Computed values

r2SCAN run on Al₄NiRu₃ (space group Pmmm, No. 47), substitutional Pd on the Ni site, 1 out of 4 finished: DOS within ~0.4 eV of EF = 0.502 states/eV per atom
B1WC run on ordered Mg₁.₅Cd₀.₅SnO₄ (space group Imm2, No. 44), neutral Cd-on-Mg antisite (4-fold site), 28 atoms/cell finished: calculated largest energy gap near the Fermi level = 3.358 eV, calculated gap between the highest occupied and lowest unoccupied levels = 3.358 eV
r2SCAN run on (0001) Sn₄Co₃ surface (space group R3̄m, No. 166), film thickness 8.8 Å finished: surface energy γ = 0.76 J m⁻²
HSE06 run on InSiTe3 (space group P-31m), Ru substituting for Te, 5.56% Ru finished: calculated largest energy gap near the Fermi level = 0.354 eV, calculated gap between the highest occupied and lowest unoccupied levels = 0.000 eV
MACE-MPA-0 (machine-learned potential) run on Ni₂PtRu (space group I4̄m2, No. 119) finished: E_f = 0.02 eV/atom
HSE06 run on Sr2Pt3AuAs4 (space group P-4m2), neutral Sr-on-Au antisite, 40-atom cell finished: DOS within ~0.4 eV of EF = 0.280 states/eV per atom
MS1 run on HfZr3Ti2Ni2 (space group I4mm) (remark: doubtful: it includes the strain energy of another functional's geometry) finished: E_f = -0.17 eV/atom
PBEsol run on Mn₂ZrB₂ (space group I4/mmm, No. 139) finished: single-crystal elastic constant C13 = 141.4 GPa, single-crystal elastic constant C33 = 476.7 GPa, single-crystal elastic constant C44 = 169.1 GPa, largest atomic spin magnetic moment = 1.029 μB, Poisson's ratio νH in the Hill approximation = 0.318
PBEsol+DMFT run on Cr₂TiTe₅S (space group Cm, No. 8) finished: maximum dynamically screened moment of a d shell in the paramagnetic state = 3.192 μB, largest instantaneous d-shell magnetic moment = 3.445 μB
r2SCAN run on Ga₃Au₄Sb₃ (space group P3m1, No. 156), substitutional Zn on the Au site (site 3 of 4), 1 out of 12 finished: length of lattice vector a = 4.410 angstrom, c-axis length = 13.09 angstrom, mean dopant–neighbour distance over the 8 closest atoms = 2.742 angstrom, relative change in volume per atom = -0.313 %
HSE06 run on (101̄0) Al₂Ga₃InN₆ surface (space group P31m, No. 157), film thickness 4.8 Å finished: ionization potential (IP) = 6.33 eV
PBEsol run on (100) CdSbP surface (space group C2, No. 5), film thickness 6.6 Å finished: electron affinity χ = 4.46 eV